compound	system	functional	remark	result
low quartz (silica)	carbon–zirconium defect pair (C_Si–Zr_Si), charge +1, spin 1/2, about C1 symmetry, nucleus: O with 2 Si at 1.60 to 1.63 Å, 2.52 Å from the atom with the most spin	HSE06	-	Fermi contact hyperfine coupling a_iso of ¹⁷O -2.97 MHz; axial component of the ¹⁷O hyperfine tensor, (A∥ − A_iso)/2 -11.6 MHz; ¹⁷O nuclear quadrupole coupling e²Qq/h -4.99 MHz; quadrupole asymmetry parameter 0.50; atomic spin population (Voronoi partitioning) 0.060 electrons; local s-channel spin population (PAW-sphere projection) 0.001 electrons
HCOOH on aminated m-HfO2(001) with 3.8 nm⁻² of bridging NH2 and 3.8 nm⁻² of bridging OH	coverage 0.95 per nm², reacted: split into CHO2 (on Hf) and H (on N), 1 O-H bond opened	RPBE-D3//r2SCAN+rVV10	not checked against measurements; the surface is metastable, as it has a lower form; other products may be lower	reactive adsorption energy relative to the gas-phase molecule (negative = exothermic) -1.28 eV